Simulation summary

When hexagonal IrCu3H6 (space group P6322) is calculated with hybrid DFT (HSE06), the calculated band-gap energy is 2.55 eV.
When orthorhombic Cm3BO6 (space group Cmc21) is calculated with hybrid DFT (HSE06), the calculated band-gap energy is 4.81 eV.
When orthorhombic Be(NH2)Br (space group C2221) is calculated with an optimally tuned hybrid with spin-orbit coupling, the calculated band-gap energy is 8.18 eV.
We ran hybrid DFT (HSE06) on tetragonal MgMnSe2 (space group I-42d) and found that its calculated band-gap energy is 3.49 eV.
When monoclinic CsSrCuC4 (space group Cm) is calculated with hybrid DFT (HSE06), the calculated band-gap energy is 3.61 eV.
We ran DFT-PBE on K4HgAs2 (space group R-3m) and found that its calculated band-gap energy is 0.70 eV.
We ran hybrid DFT (HSE06) on tetragonal RbAg2AsO4 (space group I-42m) and found that its calculated band-gap energy is 2.20 eV.
We ran DFT (r2SCAN) on orthorhombic Cs3RbPb4 (space group Cmcm) and found that its calculated band-gap energy is 0.42 eV.
When monoclinic BaCa(CO3)2 (space group C2) is calculated with hybrid DFT (HSE06), the calculated band-gap energy is 6.49 eV.
When Li7N2Cl (space group Cm) is calculated with r²SCANh, the calculated band-gap energy is 2.76 eV.
We ran PBE0 on Ni2In-type BaF2 and found that its calculated band-gap energy is 8.93 eV. Experiment gives BaF2 (Fm-3m) a band gap of 10.5 eV.
When Lu2ThS4 (space group P2/m) is calculated with hybrid DFT (HSE06), the calculated band-gap energy is 0.00 eV.
We ran DD-RSH-CAM on orthorhombic CaO2 (space group Immm) and found that its calculated band-gap energy is 6.63 eV.
When Ta3Ir2Si3 (space group Cmcm) is calculated with DFT-PBE, the calculated band-gap energy is 0.00 eV.
When cubic Li3Lu3W2O12 (space group Ia-3d) is calculated with hybrid DFT (HSE06), the calculated band-gap energy is 4.78 eV.
When tetragonal Cs2TiI2Br4 (space group I4/mmm) is calculated with DD-r²SCANH with spin-orbit coupling, the calculated band-gap energy is 2.70 eV. Experiment gives Cs2TiI2Br4 (phase not stated) a band gap of 1.38 eV.